First-principles data

formula, system, theory, remark, result
clean (110) surface of tungsten, "tricarbonyl(cycloheptatriene)molybdenum adsorbed on a full inhibitor layer of 3-hexyne (bound by hexyne → C6H9* + ½ H2; 3.4 per nm²), less one molecule per cell,, 1.48 nm² cell", transition-state theory on r²SCAN+rVV10, not checked against measurements; it binds more strongly between the inhibitors; with estimated vibrations, "log10 A (s⁻¹), molecular desorption, 250 °C 21.6; log10 k_des (k_des in s⁻¹) for desorption of the intact molecule at 150 °C 9.4; log10 k_des (k_des in s⁻¹) for desorption of the intact molecule at 250 °C 11.8"
bare Mo(110), "reaction MoO2Cl2 → MoO2Cl* + Cl* at a full inhibitor layer of butyltrihydroxysilane (bound by Si(nBu)(OH)3 → SiC4H11O3* + ½ H2; 5.2 per nm²), 1.54 nm² cell, gas at 10 Pa", transition-state theory on rev-vdW-DF2//r²SCAN+rVV10, "not checked against measurements; from a constrained structure, not a true saddle; the adsorbed precursor is ionized, so this holds only at about one per cell; the inhibitors move aside, over an unknown barrier; the reference layer relaxed to a lower form; the top may be a constrained point on the way into the layer; with estimated vibrations", log10 of the rate constant from the adsorbed state in s⁻¹ at 400 °C -7.5
amorphous HfO2 with 6.7 OH per nm², "trimethylindium adsorbed on a full inhibitor layer of aniline (bound by aniline + OH* → C6H6N* + H2O; 4.2 per nm²), less one molecule per cell,, 1.19 nm² cell, gas at 10 Pa", transition-state theory on optB88-vdW//r²SCAN+rVV10, not checked against measurements; one patch of a glass that a learned potential made; with estimated vibrations, "log₁₀ of the equilibrium fractional surface coverage of the undissociated molecule at 250 °C, reactions excluded -4.7"
(111) face of TiN with a complete NH adlayer in the bulk-continuation nitrogen sites, "reaction N-H* + MoF6 → N-MoF5* + HF, 0.93 nm² cell", RPBE//r²SCAN+rVV10, r2SCAN+rVV10 missed its lab check on barriers, apparent activation energy relative to the separated reactants 1.35 eV
"methylated amorphous SiO2 (a model of SiOCH), with 2.8 Si-CH3 and 1.4 OH per nm², carrying the product of O-H* + Mo(PhEt)2 → O-Mo(PhEt)(PhEt·H)*", "reaction Mo(PhEt)(PhEt·H)* + H2 → MoH(PhEt)(PhEt·H)* + H* (with that H on an atom that held the fragment), 1.45 nm² cell", rev-vdW-DF2//r²SCAN+rVV10, not checked against measurements; a lower path may exist; one patch of a glass that a learned potential made; the precursor's own reaction is doubtful; the slab may have a lower form, activation barrier from the adsorbed state 1.12 eV; apparent activation energy relative to the separated reactants 1.04 eV
a-Si3N4 with an areal density of 4.3 per nm² for NH2 and 4.3 per nm² for NH, "bis(ethylcyclopentadienyl)ruthenium adsorbed on a full inhibitor layer of (3-aminopropyl)triethoxysilane (bound by APTES → SiC9H22NO3* + H*; 1.7 per nm²), less one molecule per cell,, 1.16 nm² cell", ωB97M-V//r²SCAN+rVV10, not checked against measurements; one patch of a glass that a learned potential made; the slab has a lower form, "adsorption energy for molecular (undissociated) adsorption, negative if favorable -1.38 eV"
bare Rh(111), "reaction Ru(EtCp)2 → Ru(EtCp)* + EtCp* (Ru(EtCp)2 = bis(ethylcyclopentadienyl)ruthenium), 0.99 nm² cell, gas at 10 Pa", transition-state theory on rev-vdW-DF2//r²SCAN+rVV10, this method missed its lab check on sticking probabilities; a higher saddle may lie on the way; crowded by its periodic images; its electronic state is in doubt; r2SCAN+rVV10's magnetism here may be an artefact; the adsorbed molecule has a nearly broken bond, "lg(r_net / s⁻¹) per site, competing pathways excluded, T = 150 °C 4.2; lg(r_net / s⁻¹) per site, competing pathways excluded, T = 250 °C 4.1; lg(r_net / s⁻¹) per site, competing pathways excluded, T = 350 °C 4.1; lg(r_net / s⁻¹) per site, competing pathways excluded, T = 450 °C 4.0"
clean (111) surface of iridium, "reaction SiC5H14N* → SiC4H12N* + CH* + H* at a full inhibitor layer of (dimethylamino)trimethylsilane (bound by SiMe3(NMe2) → SiC5H14N* + ½ H2; 1.9 per nm²), 1.59 nm² cell", transition-state theory on optB88-vdW//r²SCAN+rVV10, "r2SCAN+rVV10 missed its lab check on layers' densities and losses; faster ways of decomposing weren't searched; other bonds change too; the product can fall back, so it assumes a further step that takes 1 s; the products may lie far above their lowest places; with estimated vibrations", "lg(r_net / s⁻¹) per site, competing pathways excluded, T = 150 °C 6.7; lg(r_net / s⁻¹) per site, competing pathways excluded, T = 250 °C 7.8; lg(r_net / s⁻¹) per site, competing pathways excluded, T = 350 °C 7.1; lg(r_net / s⁻¹) per site, competing pathways excluded, T = 450 °C 6.0"
bare Ru(0001), "bis(cyclopentadienyl)cobalt adsorbed on a full inhibitor layer of (dimethylamino)trimethylsilane (bound by SiMe3(NMe2) → SiC5H14N* + ½ H2; 1.9 per nm²), less one molecule per cell,, 1.57 nm² cell", optB88-vdW//r²SCAN+rVV10, not checked against measurements, "adsorption energy for molecular (undissociated) adsorption, negative if favorable -1.36 eV"
clean (100) surface of copper, "reaction Ru(tmm)(CO)3 → Ru(tmm)(CO)2* + CO* (Ru(tmm)(CO)3 = tricarbonyl(trimethylenemethane)ruthenium) at a full inhibitor layer of aniline (bound by aniline → C6H6N* + ½ H2; 3.9 per nm²), 1.01 nm² cell", r²SCAN+rVV10, "not checked against measurements; a surface atom is drawn up, over an unknown barrier; from a constrained structure, not a true saddle", "apparent activation energy relative to the separated reactants 2.04 eV; activation barrier from the adsorbed state 2.67 eV; shift of the transition-state energy by the inhibitor, inhibited less uninhibited surface, each at its best site 3.29 eV"
hydroxylated (0001) face of hexagonal wurtzite ZnO with OH in bridging positions at 5.6 groups per nm², "reaction O-[C3H9Si]* + MoO2Cl2 → O-MoOCl2(O[C3H9Si])* at a full inhibitor layer of (dimethylamino)trimethylsilane (bound by SiMe3(NMe2) + H* → SiC3H9* + C2H7N; 2.8 per nm²), 1.44 nm² cell", r²SCAN+rVV10, other bonds change too; the polar slab has an unscreened field, QTAIM charge of the reacting Si atom at the transition state 2.99 e; QTAIM charge of the reacting Mo atom at the transition state 2.58 e
"amorphous Al2O3 with 7.2 OH per nm², carrying the product of O-H* + Ru(acac)2(CO)2 → O-Ru(acac)(CO)2* + Hacac", "reaction Ru(acac)(CO)2* + H2 → RuH(CO)2* + Hacac, 2.22 nm² cell", HSE06-D3(BJ)//r²SCAN+rVV10, not checked against measurements; one patch of a glass that a learned potential made; the slab has a lower form, "activation barrier from the adsorbed state 0.97 eV; apparent activation energy relative to the separated reactants 0.26 eV; reaction energy before product desorption, relative to the separated reactants -0.79 eV; ΔE_rxn (separated reactants → separated products) 0.20 eV; energy of the separated products relative to the separated reactants, with surface annealing 0.03 eV; desorption energy of the gaseous by-product 0.99 eV"
"hydroxylated hexagonal La2O3(0001), with 10.0 OH per nm²", "reaction O-H* + Hf(NMe2)4 → O-Hf(NMe2)3* + HNMe2 (Hf(NMe2)4 = tetrakis(dimethylamido)hafnium), 1.20 nm² cell", rev-vdW-DF2//r²SCAN+rVV10, "r2SCAN+rVV10 missed its lab check on barriers; a lower path may exist; includes a rearrangement of the surface; other bonds change too; the slab has a lower form; the surface has many forms, and lower ones may exist", activation barrier from the adsorbed state 0.15 eV
"model of the native oxide film on cobalt, wurtzite CoO(0001) with bridging OH at a surface density of 5.7 nm⁻²", "tetrakis(dimethylamido)hafnium adsorbed on a full inhibitor layer of bis(dimethylamino)dimethylsilane (bound by SiMe2(NMe2)2 + H* → SiC4H12N* + C2H7N; 2.8 per nm²), less one molecule per cell,, 1.40 nm² cell, gas at 10 Pa", transition-state theory on HSE06-D3(BJ)//r²SCAN+rVV10, not checked against measurements; with estimated vibrations, "log₁₀ of the equilibrium fractional surface coverage of the undissociated molecule at 250 °C, reactions excluded -7.9"
amorphous MoO3 with 4.1 OH per nm² (a model of molybdenum's native oxide), "reaction O-H* + MoCl5 → O-MoCl4* + HCl at a full inhibitor layer of bis(dimethylamino)dimethylsilane (bound by SiMe2(NMe2)2 + H* → SiC4H12N* + C2H7N; 2.0 per nm²), 1.46 nm² cell, gas at 10 Pa", transition-state theory on rev-vdW-DF2//r²SCAN+rVV10, "not checked against measurements; a structure isn't fully relaxed; from a constrained structure, not a true saddle; its electronic state is in doubt; one patch of a glass that a learned potential made; with estimated vibrations", Arrhenius parameter Ea for the rate constant from the adsorbed state at 400 °C 0.70 eV; log10 of the rate constant from the adsorbed state in s⁻¹ at 400 °C 8.9
2×1-reconstructed Si(100) with both atoms of each dimer terminated by one Cl apiece, "reaction MoCl5 → MoCl4* + Cl* (opening one of the surface's Si-Si bonds), 1.18 nm² cell, gas at 10 Pa", transition-state theory on HSE06-D3(BJ)//r²SCAN+rVV10, "r2SCAN+rVV10 missed its lab check on sticking probabilities; a spin crossing wasn't calculated; an upper limit; the path runs on past a lower product; the product can fall back, so it assumes a further step that takes 1 s; with estimated vibrations", "lg(r_net / s⁻¹) per site, competing pathways excluded, T = 150 °C -19.3; lg(r_net / s⁻¹) per site, competing pathways excluded, T = 250 °C -18.0; lg(r_net / s⁻¹) per site, competing pathways excluded, T = 350 °C -17.2; lg(r_net / s⁻¹) per site, competing pathways excluded, T = 450 °C -16.5"